Computed values

[r2SCAN+D4] rhombohedral Ga2O3 (11-20) (R-3), film 5.1 angstroms in thickness: E_vac − E_CBM = 4.67 eV [lab value: Ga2O3 (C2/m): electron affinity 4 eV]
[PBE+D3(BJ)] theta-Al2O3 (C2/m), (100) surface, 5.8 Å film: E_vac − E_CBM = 2.76 eV [lab value: Al2O3 (phase not stated): electron affinity 1.92 eV]
[PBE0@PBE] wurtzite GaP (P63mc), (10-10) surface, 6.7 Å film: E_vac − E_CBM = 3.15 eV [lab value: GaP (cubic, F-43m): electron affinity 4 eV]
[PBEsol] InAlN2 (I-42d), (110) surface, 5.0 Å film: E_vac − E_CBM = 4.45 eV
[PBEsol] tetragonal ordered Hf0.5Zr0.5S2 (100) (I-4m2), film 10.1 angstroms in thickness: E_vac − E_CBM = 5.21 eV
[LDA] trigonal Al2GaP3 (11-20) (P3m1), film 5.8 angstroms in thickness: E_vac − E_CBM = 5.37 eV
[HSE06@PBE] SnOS (P213), (001) surface, 11.5 Å film: E_vac − E_CBM = 5.02 eV
[HSE06+D3(BJ)] orthorhombic O2Rb2Sn (100) (P212121), film 5.9 angstroms in thickness: E_vac − E_CBM = 0.73 eV
[r2SCAN+D3(BJ)] Ga2SeS (P63mc), sheet, 2 layers (remark: doubtful): E_vac − E_CBM = 3.57 eV
[PBEsol] cubic Ag2O (Pn-3m), (111) surface, 10.9 Å film: E_vac − E_CBM = 4.64 eV
[PBEsol] In3GaN4 (Cm), (010) surface, 3.4 Å film: E_vac − E_CBM = 4.22 eV
[HSE06@PBE] rhombohedral ordered MgS0.5Se0.5 (11-20) (R3m), film 4.1 angstroms in thickness: E_vac − E_CBM = 3.01 eV
[PBE] trigonal ordered ZnS0.5Se0.5 (11-20) (P3m1), film 7.9 angstroms in thickness: E_vac − E_CBM = 3.73 eV
[LDA] Mg2SnSiN4 (I-4), (100) surface, 9.4 Å film: E_vac − E_CBM = 5.11 eV
[PBE+D3(BJ)] monoclinic HfSSe (Cm), two-dimensional crystal, 2-layer slab: E_vac − E_CBM = 5.08 eV
[PBEsol] orthorhombic ordered Hf0.5Ti0.5O2 (010) (P21212), film 5.1 angstroms in thickness: E_vac − E_CBM = 3.77 eV
[r2SCAN+D3(BJ)] rhombohedral ordered In0.5Ga0.5Se (R3m), two-dimensional crystal, 3-layer slab (remark: doubtful): E_vac − E_CBM = 4.88 eV
[LDA] Mg5ZnO6 (Cmmm), (010) surface, 12.7 Å film: E_vac − E_CBM = 1.91 eV
[PBEsol] CdCl2 (Pnnm), (001) surface, 7.8 Å film: E_vac − E_CBM = 4.78 eV
[HSE06@PBE] cubic BN (110), film 6.4 angstroms in thickness: E_vac − E_CBM = 3.79 eV [lab value: BN (cubic, F-43m): electron affinity -0.3 eV]
[LDA] monoclinic Ge2In2O7 (110), film 10.6 angstroms in thickness: E_vac − E_CBM = 6.20 eV
[LAK] BiSbSnTe4, two-dimensional crystal (remark: doubtful): E_vac − E_CBM = 4.03 eV
[PBE+D3(BJ)] Na3As-type Na3Sb (0001), film 9.5 angstroms in thickness: E_vac − E_CBM = 2.23 eV [lab value: Na3Sb (hexagonal, P63/mmc): electron affinity 2.5 eV (n-type)]
[r2SCAN] hexagonal diamond Sn (P63/mmc), (0001) surface, 15.1 Å film, hydrogen-capped: E_vac − E_CBM = 4.48 eV
[HSE06@PBE] orthorhombic AsCd (001) (Pbca), film 8.2 angstroms in thickness: E_vac − E_CBM = 3.74 eV
[optB88-vdW] 3R-MoS2, two-dimensional crystal, 3-layer slab (remark: doubtful): E_vac − E_CBM = 4.56 eV [lab value: MoS2 (P63/mmc): electron affinity 4 eV]
[PBE+D3(BJ)] trigonal ordered Mg0.25Cd0.25Zn0.5S (11-20) (P3m1), film 3.9 angstroms in thickness: E_vac − E_CBM = 3.23 eV
[PBEsol] wurtzite AsGa (10-10), film 3.5 angstroms in thickness: E_vac − E_CBM = 3.59 eV [lab value: AsGa (cubic, F-43m): electron affinity 4.07 eV]
[PBEsol] orthorhombic In3PSb2 (010) (Imm2), film 20.1 angstroms in thickness: E_vac − E_CBM = 4.39 eV
[r2SCAN+rVV10] trigonal O2Sn (0001) (P3221), film 10.4 angstroms in thickness: E_vac − E_CBM = 5.29 eV [lab value: O2Sn (P42/mnm): electron affinity 4.5 eV]
[r2SCAN] orthorhombic Al2AsGaP2 (010) (Imm2), film 17.8 angstroms in thickness: E_vac − E_CBM = 4.24 eV
[PBEsol] rhombohedral ordered Ga0.75Al0.25As (11-20) (R3m), film 10.0 angstroms in thickness: E_vac − E_CBM = 4.37 eV